- Zr₆CN₂ (space group P3̄1m): DFT-LDA density of states within about 0.2 eV of the Fermi level 1.028 states/eV per atom
- La-Pd-Ga compound LaPdGa₅ (space group P4/mmm), neutral Ga-site vacancy (VGa) (3-fold site), relative to the pure elements, supercell of 28 atoms: DFT (PBEsol) formation energy 1.1 eV
- HfTlS₂F (space group P2₁/m), (010) slab, 12.7 Å thick film: DFT (PBEsol) electron affinity 4.5 eV
- Ba-Mg-Ag-Ga compound BaMg₂Ag₂Ga₂ (space group R3̄m), (101̄1) slab, 11.6 Å thick film: r2SCAN+SOC theoretical band gap 0.0 eV
- Y-Cu-Ga compound Y₂Cu₂Ga (space group Cmmm), (110) slab, 11.6 Å thick film: vdW-DF (remark: doubtful: it includes the strain energy of another functional's geometry) surface energy 1.4 J/m²
- U-Os compound UOs₂ (space group P6₃/mmc), (101̄0) slab, 9.3 Å thick film: DFT (r2SCAN) work function 4.0 eV
- indium gallium aluminum nitride InGa₂Al₄N₇ (space group R3m), neutral Ga-site vacancy (VGa) (site 1 of 2), 42 atoms/cell: hybrid DFT (HSE06) (remark: doubtful) theoretical widest gap near the Fermi level 0.775 eV
- Mn-Co-Pt-Ni compound MnCo₃PtNi₃ (space group Pmm2), Pt-site Pd (PdPt), 1 of 4 replaced: DFT (PBEsol) density of states within about 0.4 eV of the Fermi level 1.366 states/eV per atom, spin polarisation near the Fermi level -24.99 %, net spin moment of the cell 39.01 μB, largest spin moment on one atom 2.808 μB
- Cu-Zn-Sn compound Cu₄Zn₈Sn (space group C2/m), Zn-site Hg (HgZn) (14-fold site), 1 of 16 replaced: DFT (PBEsol) substitution energy 0.3 eV
- calcium silver gold arsenide Ca₂AgAuAs₂ (space group P6̄m2), (112̄0) slab, 4.4 Å thick film: MS0 (remark: doubtful: it includes the strain energy of another functional's geometry) surface energy 0.9 J/m²
- double perovskite PtZnLa₂O₆, O-site S (SO) (site 3 of 3), 1 of 24 replaced: hybrid DFT (HSE06) substitution energy 2.9 eV
- Nb₃CN₂ (space group P6̄2m), (101̄0) slab, 8.9 Å thick film: DFT (r2SCAN) work function 4.0 eV
- TlCO₂H, (001) surface slab, ~9 Å thick, outermost O replaced by Se: hybrid DFT (HSE06) theoretical smallest direct gap 3.021 eV
- Mg-Zn-Al compound Mg₆ZnAl (space group C2/m), Zn-site Li (LiZn), 1 of 4 replaced: DFT (r2SCAN) density of states within about 0.4 eV of the Fermi level 0.353 states/eV per atom
- Co-Zn compound Co₃Zn (space group P4/mmm): DFT (PBEsol) formation energy 0.0 eV per atom
- barium platinum gallium germanide Ba₂Pt₆GaGe (space group R3̄m), neutral Pt-site vacancy (VPt), relative to the pure elements, supercell of 30 atoms: r2SCAN+D3(BJ)-ATM formation energy 1.1 eV
- barium chromium sulfide BaCrS₂ (space group P4/nmm), (100) slab, 6.8 Å thick film: hybrid DFT (HSE06) largest spin moment on one atom 3.475 μB
- ZrTiZn4 (space group F-43m), Li substituting for Zn, 1 in 16: DFT (r2SCAN) (remark: doubtful) net spin moment of the cell 10.35 μB
- WRu2Zn (space group P4/mmm), (110) surface, 8.6 Å film: vdW-DF3-opt1 (remark: doubtful: it includes the strain energy of another functional's geometry) surface energy 2.6 J/m²
- Cd₇Se₂Te₅ (space group R3m), Cd-site Hg (HgCd) (site 4 of 7), 1 of 21 replaced: MACE-MPA-0 (machine-learned potential) substitution energy 0.7 eV
- RbMnSe2 (space group I-4m2), (100) surface, 5.9 Å film: DFT (PBEsol) mean distance to the nearest neighbour 2.589 Å, distance between the film's outermost nuclei 4.627 Å, shortest distance between two atoms 2.173 Å
- In3GaAl4N8 (space group Pm), neutral In interstitial, 32-atom cell, from the pure elements: DFT-LDA (remark: doubtful: it includes the strain energy of another functional's geometry) formation energy 7.3 eV
- hafnium zirconium antimonide Hf₂Zr₃Sb₃ (space group P6₃/mcm): DFT (PBEsol) density of states within about 0.4 eV of the Fermi level 0.848 states/eV per atom
- copper tantalum niobium selenide Cu₆TaNbSe₈ (space group I4̄m2), Se-site Sb (SbSe) (next to 3 Cu and 1 Ta), 1 of 16 replaced: SevenNet-l3i5 (machine-learned potential) substitution energy 1.6 eV
- Au5Ga2Ge2 (space group C2/m): DFT (PBEsol) density of states within about 0.4 eV of the Fermi level 0.349 states/eV per atom
- strontium copper manganese telluride SrCuMnTe₃ (space group P2₁/m): DFT (PBEsol) bulk modulus 37 GPa
- NiRu₂GeSi₂ (space group P4/mmm), (110) slab, 4.2 Å thick film: vdW-DF2 work function 4.8 eV
- Ga₈As₇Sb (space group P3m1), neutral As-site vacancy (VAs) (site 4 of 7), relative to the pure elements, supercell of 48 atoms: DFT (r2SCAN) (remark: doubtful) formation energy 3.5 eV
- Ti4GaC2As (space group P-6m2): DFT (PBEsol) lowest optical phonon at the zone centre (negative if imaginary) 100.7 cm⁻¹
- Ga₇As₆Sb (space group Cm), neutral As-site vacancy (VAs) (site 6 of 6), relative to the pure elements, supercell of 42 atoms: DFT (PBEsol) formation energy 3.1 eV
- calcium palladium silicide Ca₂Pd₆Si (space group R3̄m), (0001) slab, 10.1 Å thick film: DFT (r2SCAN) surface energy 1.2 J/m²
- Sr-Mg-Ag compound SrMgAg₅ (space group I4̄m2), neutral H interstitial (Hᵢ), 28 atoms/cell: DFT (r2SCAN) density of states within about 0.4 eV of the Fermi level 0.333 states/eV per atom